Simulation summary

Formula & Case & Functional & ΔE_sub [eV] \\
\hline
A15 Mo3Ge & strontium-on-molybdenum substitution, 1-in-24 replacement & DFT-HSE06 & 4.77 \\